1. cubic La2O3 [Ia-3, #206], F_{i} center: r2SCAN meta-GGA (remark: the guest may have taken a host atom's site) minimum F–La interatomic distance in charge state +1 2.50 Å